According to r²SCAN, PtCoNi2Si4 in Pm (at the lattice parameters of PtPdNi2Si4) has a DOS within ~0.2 eV of EF of 0.278 states/eV per atom. At the PBE level, La2MnSnO6 in Fm-3m (at a pressure of 10 GPa) shows a DOS within ~0.2 eV of EF of 0.397 states/eV per atom, a DOS spin polarization near EF of 14.51 % and a maximum local spin moment of 4.023 μ_B. According to PW91, TiHfSi4 in F222 has a DOS within ~0.2 eV of EF of 0.348 states/eV per atom. At the PBE level, Ta2Ni in I4/mcm (at the lattice parameters of Zr2Ni) shows a DOS within ~0.2 eV of EF of 1.166 states/eV per atom. According to r²SCAN, Ba2Ge3 in Imm2 has a DOS within ~0.2 eV of EF of 0.502 states/eV per atom. At the WC level, layered LiNiO2 shows a DOS within ~0.2 eV of EF of 0.594 states/eV per atom, a mean Fermi velocity ⟨vF⟩ of 1.642 10⁵ m/s, a DOS spin polarization near EF of 99.98 % and a maximum local spin moment of 0.768 μ_B. According to PBEsol, TiTa2NbC4 in C2/m (uniaxial strain ε = -1% along [100]) has a DOS within ~0.2 eV of EF of 0.322 states/eV per atom, a strain-induced change in total energy of 1.731 meV atom⁻¹ and a uniaxial stress (tension positive) of -4.877 GPa. At the AM05 level, MnFeSb in P-62m shows a DOS within ~0.2 eV of EF of 0.661 states/eV per atom, a DOS spin polarization near EF of 2.22 % and a maximum local spin moment of 3.237 μ_B.